First-principles data

Calculations on H2 adsorbed on amorphous WO3 with 4.1 OH per nm² (a model of tungsten's native oxide), carrying the product of Mo(PhEt)2 → Mo(PhEt)* + PhEt (in-plane cell area 1.46 nm²) with transition-state theory on r²SCAN+rVV10 (remark: not checked against measurements; one patch of a glass that a learned potential made; the precursor's own reaction is doubtful) yield a Arrhenius activation energy of molecular desorption (250 °C) of 0.02 eV, a log10 of the prefactor of molecular desorption in s⁻¹ (250 °C) of 13.2, a log10 of the rate constant of molecular desorption in s⁻¹ (150 °C) of 12.9, a log10 of the rate constant of molecular desorption in s⁻¹ (250 °C) of 13.0, a log10 of the rate constant of molecular desorption in s⁻¹ (350 °C) of 13.0 and a log10 of the rate constant of molecular desorption in s⁻¹ (450 °C) of 13.0.
With transition-state theory on optB88-vdW//r²SCAN+rVV10, we obtain for RuO4 adsorbed on clean (100) facet of Cu (in-plane cell area 1.01 nm²) (remark: not checked against measurements) a Arrhenius activation energy of molecular desorption (250 °C) of 2.70 eV, a log10 of the rate constant of molecular desorption in s⁻¹ (150 °C) of -16.1, a log10 of the rate constant of molecular desorption in s⁻¹ (250 °C) of -9.9, a log10 of the rate constant of molecular desorption in s⁻¹ (350 °C) of -5.8 and a log10 of the rate constant of molecular desorption in s⁻¹ (450 °C) of -2.8.
With transition-state theory on optB88-vdW//r²SCAN+rVV10, we obtain for bis(ethylcyclopentadienyl)ruthenium adsorbed on a full inhibitor layer of aniline (bound by aniline → C6H6N* + ½ H2; 4.3 per nm²) on bare (110) face of NiAl (in-plane cell area 0.92 nm²) (remark: not checked against measurements; with estimated vibrations) a Arrhenius activation energy of molecular desorption (250 °C) of 0.91 eV, a log10 of the rate constant of molecular desorption in s⁻¹ (150 °C) of 7.4, a log10 of the rate constant of molecular desorption in s⁻¹ (250 °C) of 9.5 and a log10 of the rate constant of molecular desorption in s⁻¹ (350 °C) of 10.9.
With transition-state theory on r²SCAN+rVV10, we obtain for MoO2Cl2 adsorbed on a full inhibitor layer of (dimethylamino)trimethylsilane (bound by SiMe3(NMe2) → SiC3H9* + C2H6N*; 1.1 per nm²), less one molecule per cell, on (110)-oriented Mo with a (2×1) superstructure of O in threefold hollows (one O per two surface Mo atoms) (in-plane cell area 1.82 nm²) (remark: not checked against measurements; with estimated vibrations) a Arrhenius activation energy of molecular desorption (400 °C) of 2.51 eV, a log10 of the prefactor of molecular desorption in s⁻¹ (400 °C) of 17.8, a log10 of the rate constant of molecular desorption in s⁻¹ (250 °C) of -6.4, a log10 of the rate constant of molecular desorption in s⁻¹ (400 °C) of -1.0 and a log10 of the rate constant of molecular desorption in s⁻¹ (550 °C) of 2.4.